Calculated properties

formula	space group	system	functional	remark	result
Ag2 Co2 Nb3 Ru5	No. 6	neutral niobium on the cobalt site (NbCo) (next to 1 Co, 4 Nb and 7 Ru), supercell of 24 atoms	HSE06 hybrid DFT	-	average DOS within approximately ±0.4 eV of the Fermi level 0.469 states/eV per atom; spin polarization near the Fermi level -6.05 %; total magnetization of the cell 5.253 μ_B; highest spin moment of any atom 1.925 μ_B
Ir1 La3 Mg3 Pd2	No. 189	-	PET-OMat-S (machine-learned potential)	-	atomic volume 23.8 Å³/atom
GaAlS2Se	Cm	(010) surface, 5.6 Å film	HISS	doubtful: the cells may differ in a second way, such as a distortion that only some of them made, so their differences needn't come from the stated change	calculated bandgap 3.61 eV
Al1 As1 Ga2 Te3(010) slab	No. 8	6.1 Å thick film	HSE06 hybrid DFT	-	EA 4.38 eV
ordered Sn0.5Ge1.5C(11-20) slab	No. 156	3.6 Å thick film	r2SCAN+D3(BJ)+SOC	-	EA 4.53 eV
Ag1 Ir3 La2 Sb4	No. 115	-	r2SCAN+SOC	-	average DOS within approximately ±0.4 eV of the Fermi level 0.455 states/eV per atom
Ti3Ni2	P4/mmm	(110) surface, 8.4 Å film	r2SCAN meta-GGA	-	calculated bandgap 0.00 eV
Cd1 Cs1 K1 Pb1	No. 40	-	r2SCAN meta-GGA	-	formation energy per atom -0.27 eV per atom